amorphous oxide with a metal composition of In:Ga:Zn = 3:1:1, O atom (bonded to 3 In at 2.06 to 2.15 Å) (the higher in coupling of 2 such), quenched sample no. 1, free of defects | r²SCAN with semicore states (remark: such values missed their lab check; a learned potential made the glass) | ¹⁷O quadrupolar coupling constant C_Q 4.18 MHz
amorphous oxide with a metal composition of In:Ga:Zn = 2:2:1, O atom (bonded to 2 In and 1 Zn at 1.88 to 2.15 Å), quenched sample no. 7, free of defects | DFT-r2SCAN (remark: such values missed their lab check; a learned potential made the glass) | ¹⁷O quadrupolar coupling constant C_Q 3.76 MHz | EFG asymmetry parameter η 0.20
a-In-Zn-O (cation ratio In:Zn = 1:3), O atom (bonded to 1 In and 3 Zn at 1.95 to 2.25 Å), quenched sample no. 3, free of defects | HSE06 on r²SCAN geometries (remark: such values missed their lab check; a learned potential made the glass) | ¹⁷O quadrupolar coupling constant C_Q -1.07 MHz
a-In-Zn-O (cation ratio In:Zn = 5:1), O atom (bonded to 3 In; 3.55 Å from the defect) at an O vacancy holding two H (charge +2; as one H on metal and a hydroxyl; the missing O was bonded to 4 In and 1 Zn; nearest metals Zn at 2.0 Å, In at 2.3 Å, In at 2.6 Å, In at 2.7 Å and In at 2.8 Å) | LAK on r²SCAN geometries (remark: such values missed their lab check; a learned potential made the glass) | ¹⁷O quadrupolar coupling constant C_Q 5.23 MHz
InGaZnO<sub>4</sub> (amorphous), O atom (bonded to 2 Ga and 1 Zn; 2.95 Å from the defect) at an O vacancy (charge +2; the missing O was bonded to 2 Ga and 1 Zn; nearest metals Ga at 2.3 Å, Zn at 2.6 Å, Ga at 3.0 Å, Ga at 3.4 Å and Zn at 3.4 Å) | LAK on r²SCAN geometries (remark: such values missed their lab check; a learned potential made the glass) | ¹⁷O quadrupolar coupling constant C_Q 5.37 MHz
amorphous oxide with a metal composition of In:Ga:Zn = 10:1:1, O atom (bonded to 3 In and 1 Ga; 3.47 Å from the defect) at interstitial H (charge -1; as H on metal; nearest metals In at 1.8 Å, In at 2.1 Å, In at 2.9 Å, In at 2.9 Å and In at 3.2 Å) | DFT-r2SCAN (remark: such values missed their lab check; a learned potential made the glass; usually not the lowest form at this charge) | ¹⁷O quadrupolar coupling constant C_Q 2.90 MHz | EFG asymmetry parameter η 0.73
In<sub>2</sub>O<sub>3</sub> (amorphous), O atom (bonded to 4 In; 3.15 Å from the defect) at an O vacancy (charge +2; the missing O was bonded to 3 In; nearest metals In at 2.1 Å, In at 2.5 Å, In at 3.3 Å, In at 3.4 Å and In at 3.5 Å) | DFT-r2SCAN (remark: such values missed their lab check; a learned potential made the glass; includes a lasting rearrangement of the glass) | ¹⁷O quadrupolar coupling constant C_Q 3.00 MHz | EFG asymmetry parameter η 0.58
amorphous oxide with a metal composition of In:Ga:Zn = 1:3:2, O atom (bonded to 2 In and 2 Ga; 3.93 Å from the defect) at an O vacancy (charge +2; the missing O was bonded to 2 Ga and 1 Zn; nearest metals Ga at 2.3 Å, Zn at 2.7 Å, Ga at 3.2 Å, Ga at 3.4 Å and Zn at 3.5 Å) | DFT-r2SCAN (remark: such values missed their lab check; a learned potential made the glass) | ¹⁷O quadrupolar coupling constant C_Q 2.90 MHz | EFG asymmetry parameter η 0.57
a-Ga-Zn-O (cation ratio Ga:Zn = 1:5), O atom (bonded to 3 Zn; 2.86 Å from the defect) at an O vacancy holding one H (charge +1; as H on metal; the missing O was bonded to 4 Zn; nearest metals Zn at 1.7 Å, Zn at 2.1 Å, Zn at 2.8 Å, Zn at 3.2 Å and Zn at 3.6 Å) | DFT-r2SCAN (remark: such values missed their lab check; a learned potential made the glass; includes a lasting rearrangement of the glass) | ¹⁷O quadrupolar coupling constant C_Q 4.80 MHz | EFG asymmetry parameter η 0.39
amorphous In-Ga-Zn oxide (In:Ga:Zn = 1:1:4), O atom (bonded to 2 In and 2 Zn; 3.09 Å from the defect) at interstitial H (charge -1; as a hydroxyl; nearest metals Zn at 2.3 Å, In at 2.6 Å, Ga at 2.7 Å, In at 2.8 Å and Ga at 2.8 Å) | LAK on r²SCAN geometries (remark: such values missed their lab check; a learned potential made the glass; it may ionize in a larger cell; metals trap two of the electrons, and in HSE06 such forms are almost never as stable as charge +1) | ¹⁷O quadrupolar coupling constant C_Q 2.01 MHz
amorphous In-Ga-Zn oxide (In:Ga:Zn = 2:3:1), O atom (bonded to 1 In and 2 Ga; 1.64 Å from the defect) at interstitial H (charge -1; as a hydroxyl; nearest metals Ga at 2.5 Å, In at 2.5 Å, Ga at 2.6 Å, Ga at 3.0 Å and Ga at 3.0 Å) | DFT-r2SCAN (remark: such values missed their lab check; a learned potential made the glass; it may ionize in a larger cell; metals trap two of the electrons, and in HSE06 such forms are almost never as stable as charge +1) | ¹⁷O quadrupolar coupling constant C_Q 3.67 MHz | EFG asymmetry parameter η 0.44
amorphous In-Ga-Zn oxide (In:Ga:Zn = 5:1:3), O atom (bonded to 3 In and 1 Zn; 3.27 Å from the defect) at interstitial H (charge -1; as H on metal; nearest metals Zn at 1.7 Å, In at 2.0 Å, In at 3.0 Å, Zn at 3.1 Å and In at 3.5 Å) | HSE06 on r²SCAN geometries (remark: such values missed their lab check; a learned potential made the glass; usually not the lowest form at this charge) | ¹⁷O quadrupolar coupling constant C_Q 3.67 MHz